Computed values

monoclinic As6 Mo1 Ta1 W2 (space group Cm, no. 8)
functional: MS-B86bl
near-Fermi-level density of states (DOS, window half-width ≈ 0.4 eV): 0.409 states/eV per atom

orthorhombic Cr3 Ru1 V4 (space group Pmmm, no. 47), neutral vacant vanadium site (next to 4 Cr and 4 Ru), supercell of 32 atoms
functional: HSE06
near-Fermi-level density of states (DOS, window half-width ≈ 0.4 eV): 0.601 states/eV per atom

ZrRuSi (space group Cc), neutral Ru-on-Si antisite (next to 6 Ru and 3 Zr), 36-atom cell
functional: HSE06
remark: doubtful: the average over energy may be far from the value at the Fermi level itself, and can even change the other way
near-Fermi-level density of states (DOS, window half-width ≈ 0.4 eV): 0.291 states/eV per atom

tetragonal C1 Ge2 Mn2 Zr2 (space group I4/mmm, no. 139)
functional: PBEsol
near-Fermi-level density of states (DOS, window half-width ≈ 0.4 eV): 0.690 states/eV per atom
spin polarization ratio near the Fermi energy: -7.35 %
highest spin moment of any atom: 0.930 Bohr magnetons

rhombohedral Au3 Ni8 Sc1 (space group R3m, no. 160)
functional: r²SCAN
remark: doubtful: the average over energy may be far from the value at the Fermi level itself, and can even change the other way
near-Fermi-level density of states (DOS, window half-width ≈ 0.4 eV): 1.023 states/eV per atom

tetragonal Co2 Si2 Zr1 (space group I4/mmm, no. 139), iridium on the cobalt site, dopant: Ir, 25%
functional: MS0
near-Fermi-level density of states (DOS, window half-width ≈ 0.4 eV): 0.408 states/eV per atom

Pt3Cu4Al (space group R3m), Au substituting for Cu (site 3 of 4), 25% Au
functional: r²SCAN
near-Fermi-level density of states (DOS, window half-width ≈ 0.4 eV): 0.567 states/eV per atom

Pb3Sn2HgTe6 (space group Pm), Bi substituting for Pb (site 2 of 3), 1 in 6
functional: LDA
near-Fermi-level density of states (DOS, window half-width ≈ 0.4 eV): 0.257 states/eV per atom

orthorhombic Au3 Pt1 (space group Pmm2, no. 25), nickel on the gold site (site 1 of 3), 1 of 24 replaced
functional: AM05
near-Fermi-level density of states (DOS, window half-width ≈ 0.4 eV): 0.576 states/eV per atom

orthorhombic Cu2 La2 O5 (space group Pbam, no. 55), tungsten on the lanthanum site, 1 of 8 replaced
functional: r²SCAN
near-Fermi-level density of states (DOS, window half-width ≈ 0.4 eV): 0.195 states/eV per atom

monoclinic Ni3 Ru1 Si4 Ti4 (space group Pm, no. 6), neutral vacant silicon site (site 4 of 4), supercell of 24 atoms
functional: HSE06
near-Fermi-level density of states (DOS, window half-width ≈ 0.4 eV): 0.479 states/eV per atom

trigonal S3 Se3 Sn2 Ta1 (space group P3m1, no. 156), bromine on the selenium site (site 1 of 3), dopant: Br, 8.33%
functional: rev-vdW-DF2
near-Fermi-level density of states (DOS, window half-width ≈ 0.4 eV): 0.342 states/eV per atom

trigonal C5 Nb1 Si3 W1 (space group P3m1, no. 156), neutral carbon on the silicon site (site 2 of 3), supercell of 40 atoms
functional: PBEsol
near-Fermi-level density of states (DOS, window half-width ≈ 0.4 eV): 0.314 states/eV per atom

Zr2PtGa3 (space group P63/mmc), neutral Zr vacancy, 36-atom cell
functional: N12
near-Fermi-level density of states (DOS, window half-width ≈ 0.4 eV): 0.723 states/eV per atom

monoclinic Mo1 Se4 Sn1 (space group Cm, no. 8)
functional: HSE06
near-Fermi-level density of states (DOS, window half-width ≈ 0.4 eV): 0.361 states/eV per atom

monoclinic Ag2 Cu1 Sn1 (space group Pm, no. 6), gold on the copper site (next to 6 Ag, 2 Cu and 4 Sn), dopant: Au, 25%
functional: PBEsol
remark: doubtful
near-Fermi-level density of states (DOS, window half-width ≈ 0.4 eV): 0.253 states/eV per atom

marcasite-type RuN2, cadmium on the ruthenium site, 1 of 8 replaced
functional: r²SCAN+SOC
near-Fermi-level density of states (DOS, window half-width ≈ 0.4 eV): 0.343 states/eV per atom

trigonal Ge2 Ni5 Ru2 Si2 (space group P3m1, no. 156)
functional: r²SCAN+SOC
near-Fermi-level density of states (DOS, window half-width ≈ 0.4 eV): 0.556 states/eV per atom

WTiSiC3 (space group P3m1), N substituting for C (next to 1 Ti and 3 W), 1 in 12
functional: optB86b-vdW
near-Fermi-level density of states (DOS, window half-width ≈ 0.4 eV): 0.336 states/eV per atom

orthorhombic Au1 La1 Si3 Y1 (space group Fmmm, no. 69), calcium on the lanthanum site, 1 of 4 replaced
functional: rMS-RPBEl
near-Fermi-level density of states (DOS, window half-width ≈ 0.4 eV): 0.338 states/eV per atom

tetragonal Cu4 Ga3 Pt1 Y2 (space group P-4m2, no. 115), zirconium on the yttrium site, 1 of 8 replaced
functional: BEEF-vdW
near-Fermi-level density of states (DOS, window half-width ≈ 0.4 eV): 0.548 states/eV per atom

Sr3CaFe4O12 (space group P4/mmm), Zn substituting for Fe, 1 in 8
functional: r²SCAN
near-Fermi-level density of states (DOS, window half-width ≈ 0.4 eV): 0.115 states/eV per atom
spin polarization ratio near the Fermi energy: 20.92 %
net μ_spin per cell: 25.85 Bohr magnetons
highest spin moment of any atom: 3.296 Bohr magnetons

triclinic Hf2 N3 Zn3 Zr16 (space group P-1, no. 2), distant dopant pair
functional: PBEsol
near-Fermi-level density of states (DOS, window half-width ≈ 0.4 eV): 0.849 states/eV per atom
E_int of the pair (< 0 for attraction): 0.008 eV

cubic Al2 Pd1 (space group Fm-3m, no. 225)
functional: LDA+SOC
near-Fermi-level density of states (DOS, window half-width ≈ 0.4 eV): 0.379 states/eV per atom

monoclinic Al1 Zn7 (space group C2/m, no. 12), neutral vacant zinc site (next to 4 Al and 8 Zn), supercell of 32 atoms
functional: r²SCAN
near-Fermi-level density of states (DOS, window half-width ≈ 0.4 eV): 0.306 states/eV per atom

cubic Al16 Rh7 Ti6 (space group Fm-3m, no. 225), neutral interstitial magnesium, supercell of 29 atoms
functional: PBEsol
near-Fermi-level density of states (DOS, window half-width ≈ 0.4 eV): 0.505 states/eV per atom

Sr4GaSi3 (space group Pmm2), Sn substituting for Ga, 1 in 4
functional: r²SCAN+rVV10
remark: doubtful: the average over energy may be far from the value at the Fermi level itself, and can even change the other way
near-Fermi-level density of states (DOS, window half-width ≈ 0.4 eV): 0.310 states/eV per atom

tetragonal Al2 Au1 Ba1 Ge1 (space group I4mm, no. 107), neutral aluminum on the gold site, supercell of 25 atoms
functional: HSE06
near-Fermi-level density of states (DOS, window half-width ≈ 0.4 eV): 0.250 states/eV per atom

orthorhombic Fe1 Mn3 Ni6 Pt2 (space group Pmm2, no. 25), neutral vacant nickel site (site 3 of 3), supercell of 24 atoms
functional: PBEsol
near-Fermi-level density of states (DOS, window half-width ≈ 0.4 eV): 1.098 states/eV per atom
spin polarization ratio near the Fermi energy: 11.20 %
net μ_spin per cell: 32.23 Bohr magnetons
highest spin moment of any atom: 3.364 Bohr magnetons

monoclinic La1 O1 Se2 V1 (space group C2/m, no. 12), tin on the vanadium site (12-fold site), 1 of 6 replaced
functional: HSE06
near-Fermi-level density of states (DOS, window half-width ≈ 0.4 eV): 0.022 states/eV per atom
spin polarization ratio near the Fermi energy: 38.80 %
net μ_spin per cell: 11 Bohr magnetons
highest spin moment of any atom: 2.267 Bohr magnetons

hexagonal Pd1 Pt1 Sn1 (space group P-62m, no. 189)
functional: HSE12s
remark: doubtful
near-Fermi-level density of states (DOS, window half-width ≈ 0.4 eV): 0.223 states/eV per atom

cubic Fe1 Mo1 V6 (space group Pm-3, no. 200)
functional: LDA
near-Fermi-level density of states (DOS, window half-width ≈ 0.4 eV): 1.140 states/eV per atom